Computed values

Within MACE-MPA-0 (machine-learned potential), Ba3GeTe4 [P4/mmm] is found to have a volume of 41 Å³ per atom.